Crystal; Space group; Theory; Remark; Energy of mixing from K2TaNbO6 and Na2TaNbO6 in the P4/mmm structure [meV/atom]
KNaTaNbO6; Pmmm; DFT (PBEsol); doubtful: the cell and its end members may not have kept one structure; 0.904